Simulation summary

compound; case; functional; remark; result
wurtzite AlN with Y on 16.7% of the cation sites, with the dopants filling adjacent basal planes in turn; stress-free, Al40Y8N48 cell; DFT (LDA); not checked against measurements; "lattice constant a 3.186 Å; lattice constant c 5.129 Å"
rock-salt zirconium nitride; nitrogen vacancy defect (VN); RPBE; not checked against measurements; "relaxation volume 0.3 Å³; slope of the formation energy with tensile biaxial strain in the (001) plane -8 meV/%; slope of the formation energy with tensile strain under uniaxial stress along [100] -3 meV/%"